crystal; case; theory; remark; lower bound on the mean static permittivity; static dielectric constant perpendicular to the film; lower bound on the static permittivity along a; lower bound on the static permittivity along b; total (ionic + electronic) dielectric constant in the c direction
perovskite SrTiO3; (001) film at +0.5% biaxial strain, space group Ima2, pseudocubic axes a ≤ b, single domain at 0 K and fixed strain; LDA; "the same calculation in r2SCAN+rVV10 missed its lab check; a very soft mode makes the permittivity uncertain normal to the film; the cell is polar, so this may be a frozen ferroelectric's response; its symmetry isn't settled; omits the quantum motion that keeps real SrTiO3 non-polar"; 320; 335; 340; 340; 335